Computed values

formula, space group, case, functional, remark, result
TaWS2Se2, #156, +1.5% uniaxial strain along [11-20], optB88-vdW, -, "near-Fermi-level density of states (DOS, window half-width ≈ 0.2 eV) 0.435 states/eV per atom"
Li2GaAlO4, #12, +1% biaxial strain in the (001) plane, DFT-PBE, doubtful, harmonic mean of the directional hole effective masses 1.221 m_0